Computed values

Q: What does DFT (r2SCAN) give for P on Ga's site in zinc-blende GaAs in F-43m (charge 0) (remark: metastable, as the same atoms form a lower defect)?
A: The mean Bader charge on 3 As atoms at 2.3 Å from the defect centre is -0.41 e, the As Bader charge (one atom, 2.9 Å from the defect center) is -0.60 e, the mean Bader charge on 3 Ga atoms at 3.6 Å from the defect centre is 0.67 e, the mean Bader charge on 3 Ga atoms at 4.1 Å from the defect centre is 0.66 e, the mean Bader charge on 3 As atoms at 4.2 Å from the defect centre is -0.66 e and the mean Bader charge on 3 Ga atoms at 4.5 Å from the defect centre is 0.65 e.

Task: estimate the DFT (r2SCAN) result for As on Al's site at the prismatic stacking fault on (11-20) in AlN in P63mc (with a shift of 1/2[1-101], charge 0).
Answer: Bader charge of As at the site nearest the fault plane 1.29 e, nearest-neighbor distance of As on the site nearest the fault plane 1.974 Å, Q_Bader(As), far from the fault 1.31 e, As nearest-neighbour distance far from the fault plane 1.929 Å and V_rel (far from the fault) 6.8 Å³

Task: estimate the r2SCAN on r2SCAN+rVV10 geometries result for an As atom (bonded to 3 N) of gaseous tris(dimethylamino)arsine (As(NMe2)3) (single molecule in vacuum).
Answer: net Bader charge of the arsenic atom in the ground state 1.38 e and q_Bader(As) with the core hole (hole charge included) 1.33 e

Task: estimate the DFT (r2SCAN) result for substitutional As on the P sublattice at an anti-phase boundary on (110) in indium(III) phosphide in F-43m, no. 216 (after a lateral shift from the ideal structure, charge state 0).
Answer: Bader charge of As at the site nearest the fault plane -0.53 e, nearest-neighbor distance of As on the site nearest the fault plane 2.332 Å, Q_Bader(As), far from the fault -0.86 e, As nearest-neighbour distance far from the fault plane 2.614 Å and V_rel (far from the fault) 4.9 Å³

Task: estimate the DFT (r2SCAN) result for As on O's site in α-Al2O3 in R-3c (charge -1, atom: As with 4 Al at 2.13 to 2.21 Å, part of the defect).
Answer: net Bader charge on As in the ground state -2.06 e

Task: estimate the r2SCAN (VASP) result for As_Al at the (111) intrinsic stacking fault in aluminium phosphide in F-43m, no. 216 (net charge 0 e).
Answer: Bader charge of As at the site nearest the fault plane 0.4 e, closest arsenic–phosphorus contact at the position nearest the plane of the fault 2.498 Å, distance of the As atom from its nominal position when occupying the site nearest the fault plane 0.02 Å, Q_Bader(As), far from the fault 0.4 e, minimum As–P distance far from the fault plane 2.503 Å and As off-site displacement (far from the fault plane) 0.01 Å

Task: estimate the DFT (r2SCAN) result for As on Si's site next to interstitial H in 4H-SiC in P63mc (4H polytype, charge 0, on the Si site with 4 C at 1.88 to 1.89 Å, atom: As with 1 H at 1.89 Å and 4 C at 1.93 to 1.96 Å, part of the defect).
Answer: net Bader charge on As in the ground state 1.37 e

Q: What does DFT (r2SCAN) give for decohesion at a (111) layer of arsenic atoms substituting for silicon in silicon in Fd-3m, no. 227 (arsenic sheet concentration 1.95/nm², equivalent to 1 in every 4 primitive planar cells, neutral supercell, split at an interlayer distance of 2.36 Å and then relaxed, As on the exposed face)?
A: The As Bader charge is -0.76 e, the closest As-Si contact is 2.417 Å, the vertical position of As with respect to the outermost host atom (positive outward) is 0.36 Å and the magnetic moment on the As atom is 0.02 μ_B.

Task: estimate the DFT (r2SCAN) result for Si substituting for Ga paired with a H interstitial defect (Si_Ga–Hᵢ) in CuAu-I ordered As₂GaIn in P-4m2, no. 115 (In and Ga in alternate (001) planes (the real alloy is mostly random), charge 0, atom: As with 1 Si at 2.38 Å, 1 Ga at 2.49 Å and 2 In at 2.65 Å, 2.4 Å from the defect).
Answer: net Bader charge on As in the ground state -0.79 e and Bader charge difference Δq of As (defective minus pristine crystal) -0.10 e

Task: estimate the DFT (r2SCAN) result for As on N's site next to interstitial H in wurtzite GaN in P63mc (charge -1, atom: As with 4 Ga at 2.26 to 2.30 Å, part of the defect).
Answer: net Bader charge on As in the ground state -0.94 e

Q: What does DFT (r2SCAN) give for As on N's site in β-Si3N4 in P63/m (charge +2, on the N site with 3 Si at 1.73 Å, atom: As with 1 N at 2.05 Å and 3 Si at 2.24 Å, part of the defect)?
A: The net Bader charge on As in the ground state is -0.86 e.

Task: estimate the r2SCAN on r2SCAN+rVV10 geometries result for an As atom (bonded to 3 H, and to Ti of the surface) of intact adsorbed AsH3 on pristine C54 TiSi₂(001) (at a coverage of 0.64/nm²) (remark: the thin slab distorts; the surface is metastable, as it has a lower form; at best metastable, as a reacted form is lower).
Answer: net Bader charge of the arsenic atom in the ground state 0.62 e, q_Bader(As) with the core hole (hole charge included) 0.33 e and gain in QTAIM electron population of the adsorbate due to the core hole (exaggerates the charge transfer) 0.71

Q: What does DFT (r2SCAN) give for As substituting for Si paired with F substituting for O (AsSi–FO) in α-quartz silicon dioxide in P3₂21, no. 154 (charge -2, atom: As with 2 O at 1.83 Å and 1 Si at 2.50 Å, part of the defect)?
A: The net Bader charge on As in the ground state is 0.93 e.

Task: estimate the r2SCAN (VASP) result for As substituting for Ga at the (111) coherent twin boundary in gallium(III) phosphide in F-43m, no. 216 (rotational twin, charge state 0).
Answer: Bader charge of As at the site nearest the fault plane 0.4 e, closest arsenic–phosphorus contact at the position nearest the plane of the fault 2.502 Å, distance of the As atom from its nominal position when occupying the site nearest the fault plane 0.00 Å, Q_Bader(As), far from the fault 0.4 e, minimum As–P distance far from the fault plane 2.506 Å and As off-site displacement (far from the fault plane) 0.01 Å

Q: What does r2SCAN on r2SCAN+rVV10 geometries give for an As atom (bonded to 4 W of the surface) of reacted AsH3 (split into As (on W) and 3 × H (on W)) on pristine tungsten (110) substrate (at a coverage of 0.88/nm²) (remark: other products may be lower)?
A: The net Bader charge of the arsenic atom in the ground state is -0.60 e, the q_Bader(As) with the core hole (hole charge included) is -0.73 e and the gain in QTAIM electron population of the adsorbate due to the core hole (exaggerates the charge transfer) is 1.13.

Task: estimate the DFT (r2SCAN) result for O substituting for As (OAs) in aluminum arsenide (net charge -1 e).
Answer: mean Bader charge on 2 As atoms at 3.9 Å from the defect centre -1.97 e, Al Bader charge (one atom, 3.9 Å from the defect center) 1.99 e, mean Bader charge on 2 Al atoms at 4.1 Å from the defect centre 1.98 e, mean Bader charge on 2 As atoms at 4.2 Å from the defect centre -1.94 e, mean Bader charge on 2 As atoms at 4.9 Å from the defect centre -2.00 e and mean Bader charge on 2 Al atoms at 5.4 Å from the defect centre 1.98 e

Q: What does DFT (r2SCAN) give for decohesion at a (111) layer of arsenic atoms substituting for aluminum in aluminum in Fm-3m, no. 225 (1 As per 4 primitive in-plane unit cells (planar density 3.63 × 10¹⁴ cm⁻²), electrically neutral cell, fracture plane between layers 2.30 Å apart, As inside the crystal before fracture)?
A: The As Bader charge is -1.58 e, the closest As-Al contact is 2.82 Å and the expansion perpendicular to the sheet is 0.00 Å.

Task: estimate the r2SCAN on r2SCAN+rVV10 geometries result for an As atom (bonded to 3 H, and to Co of the surface) of intact adsorbed AsH3 on pristine CoSi₂(111) terminated by a complete Si–Co–Si triple layer (at a coverage of 0.91/nm²).
Answer: net Bader charge of the arsenic atom in the ground state 0.78 e, q_Bader(As) with the core hole (hole charge included) 0.42 e and gain in QTAIM electron population of the adsorbate due to the core hole (exaggerates the charge transfer) 0.77

Q: What does DFT (r2SCAN) give for As_Te at the (111) intrinsic stacking fault in cadmium telluride in F-43m, no. 216 (net charge -1 e)?
A: The Bader charge of As at the site nearest the fault plane is -0.75 e, the nearest-neighbor distance of As on the site nearest the fault plane is 2.584 Å, the Q_Bader(As), far from the fault is -0.74 e and the As nearest-neighbour distance far from the fault plane is 2.581 Å.

Task: estimate the r2SCAN on r2SCAN+rVV10 geometries result for an As atom (in AsH2; bonded to 2 H, and to 2 Ta of the surface) of reacted AsH3 (split into AsH2 (on Ta) and H (on Ta)) on distorted cubic TaN(100) without adsorbates (at a coverage of 0.65/nm²) (remark: the thin slab distorts; the surface is metastable, as it has a lower form; other products may be lower).
Answer: net Bader charge of the arsenic atom in the ground state 0.03 e, q_Bader(As) with the core hole (hole charge included) -0.04 e and gain in QTAIM electron population of the adsorbate due to the core hole (exaggerates the charge transfer) 0.64

Q: What does DFT (r2SCAN) give for As on Ru's site at the I2 stacking fault on (0001) in Ru in P63/mmc?
A: The Bader charge of As at the site nearest the fault plane is -0.20 e, the nearest-neighbor distance of As on the site nearest the fault plane is 2.697 Å, the Q_Bader(As), far from the fault is -0.16 e, the As nearest-neighbour distance far from the fault plane is 2.656 Å and the V_rel (far from the fault) is 1.3 Å³.

Task: estimate the r2SCAN on r2SCAN+rVV10 geometries result for an As atom (bonded to 3 H, and to Ti of the surface) of intact adsorbed AsH3 on bare TiN (100) substrate (at a coverage of 0.86/nm²).
Answer: net Bader charge of the arsenic atom in the ground state 0.68 e, q_Bader(As) with the core hole (hole charge included) 0.34 e and gain in QTAIM electron population of the adsorbate due to the core hole (exaggerates the charge transfer) 0.83

Q: What does r2SCAN (VASP) give for As_In at the (111) intrinsic stacking fault in indium(III) arsenide in F-43m, no. 216 (net charge 0 e)?
A: The Bader charge of As at the site nearest the fault plane is 0.3 e, the shortest arsenic–arsenic interatomic distance for the site closest to the fault is 2.635 Å, the distance of the As atom from its nominal position when occupying the site nearest the fault plane is 0.01 Å, the Q_Bader(As), far from the fault is 0.3 e, the shortest As–As neighbour distance d_min at a site remote from the fault is 2.633 Å and the As off-site displacement (far from the fault plane) is 0.00 Å.